DFT results

Task: estimate the WC result for a zinc-blende BP(110) slab (8.0-Å-thick slab).
Answer: ionization energy 5.5 eV

Task: estimate the GGA-PBE result for a Na4SbVAs4(010) slab [I222, orthorhombic] (14.0-Å-thick slab).
Answer: ionization energy 3.7 eV

Task: estimate the GGA-PBE result for an InGaAl2P4(010) slab [Cm, monoclinic] (5.9-Å-thick slab).
Answer: ionization energy 5.5 eV

Q: What does GGA-PBEsol give for an InAl2As3(100) slab [I-4m2, tetragonal] (4.1-Å-thick slab)?
A: The ionization energy is 5.3 eV.

Task: estimate the GGA-PBE result for an α-PbO2-type TiO2(010) slab (11.0-Å-thick slab).
Answer: ionization energy 7.1 eV
Measurements on TiO2 (anatase, I41/amd) find an ionisation energy of 7.3 eV (valence band maximum relative to vacuum).

Task: estimate the GGA-PBEsol result for an ordered Hf0.5Zr0.5O2(010) slab [P2_1/m, monoclinic] (7.1-Å-thick slab).
Answer: ionization energy 5.9 eV

Q: What does GGA-PBEsol give for a GaAlPSb(11-20) slab [R3m, rhombohedral] (8.2-Å-thick slab)?
A: The ionization energy is 5.0 eV.

Q: What does GGA-PBEsol give for an In2GaAsP2(010) slab [Cc, monoclinic] (18.5-Å-thick slab)?
A: The ionization energy is 5.1 eV.

Task: estimate the GGA-PBEsol result for a BaSrTiSnO6(100) slab [I-4, tetragonal] (11.3-Å-thick slab).
Answer: ionization energy 6.1 eV

Task: estimate the GGA-PBE result for an antifluorite Rb2S(111) slab [Fm-3m, cubic] (9.0-Å-thick slab).
Answer: ionization energy 2.9 eV

Task: estimate the HSE result for a two-dimensional (2D) nanosheet of PtS2 [P-3m1, trigonal] (3-layer).
Answer: ionization energy 5.8 eV

Task: estimate the PBEsol+D3(BJ) result for a two-dimensional (2D) nanosheet of InS [P6_3/mmc, hexagonal] (4-layer).
Answer: ionization energy 5.8 eV

Q: What does GGA-PBEsol give for a BaAg2SnS4(010) slab [I222, orthorhombic] (10.7-Å-thick slab)?
A: The ionization energy is 5.3 eV.

Q: What does LAK give for an alpha-NaFeO2-type KBiS2(11-20) slab (8.2-Å-thick slab)?
A: The ionization energy is 4.6 eV.

Task: estimate the RPBE result for a m-HfO2(010) slab (7.7-Å-thick slab).
Answer: ionization energy 3.4 eV

Task: estimate the LAK result for a NaC(110) slab [I4_1/acd, tetragonal] (11.9-Å-thick slab).
Answer: ionization energy 5.2 eV

Task: estimate the PBE+D3(BJ) result for a sheet of tolbachite (CuCl2) [C2/m] (2 layers).
Answer: ionization energy 6.6 eV

Q: What does PBE+D3(BJ) give for a two-dimensional (2D) nanosheet of ordered SnS0.5Se1.5 [Pm, monoclinic] (1 ML) (remark: doubtful)?
A: The ionization energy is 6.1 eV.

Task: estimate the DFT-LDA result for an Al2GeSiO7(010) slab [Cm, monoclinic] (7.8-Å-thick slab).
Answer: ionization energy 7.5 eV

Q: What does GGA-PBEsol give for an InGa2P3(100) slab [I-4m2, tetragonal] (5.9-Å-thick slab)?
A: The ionization energy is 5.2 eV.

Q: What does HSE06@PBE give for a Na2HgO2(110) slab [I4/mmm, tetragonal] (7.4-Å-thick slab)?
A: The ionization energy is 6.1 eV.

Q: What does LAK give for a rock-salt LiCl(110) slab [Fm-3m, cubic] (3.6-Å-thick slab)?
A: The ionization energy is 7.5 eV.

Task: estimate the GGA-PBEsol result for the (001) surface of diamond cubic Si [Fd-3m] (5.4 Å film, hydrogen-capped).
Answer: ionization energy 5.4 eV

Task: estimate the GGA-PBEsol result for a Sc2TiSiO7(010) slab [Cm, monoclinic] (8.8-Å-thick slab).
Answer: ionization energy 6.3 eV